Computed values

IrCo2Pt (C2/m) (-1% biaxial strain in the (001) plane) was studied in DFT (PBEsol), where its lattice constant a equals 8.459 Å, its lattice constant b equals 2.620 Å, its lattice constant c equals 4.630 Å, its density equals 16.60 g/cm³, its mean distance to the nearest neighbour equals 2.568 Å and its shortest distance from Pt to its first shell of neighbours equals 2.601 Å. Within DFT (PBE), Nb7Mn6B8 (P6/m) is found to have a formation energy of -0.56 eV per atom.